[r2SCAN] amorphous InGaZnO4 (cooled at 3 K/ps), In atom (bonded to 5 O; 3.98 Å from the defect) at an O vacancy (charge 0; the missing O was bonded to 2 In, 1 Ga and 1 Zn; nearest metals Zn at 1.5 Å, In at 1.9 Å, Ga at 2.1 Å, In at 3.0 Å and Ga at 3.6 Å) (remark: not checked against measurements; a learned potential made the glass; includes a lasting rearrangement of the glass; with the core hole its sign may differ): initial-state indium 1s core-electron binding energy minus its mean value in the film without defects = -0.24 eV, change in the atom's initial-state In 1s binding energy on introducing the defect = -0.01 eV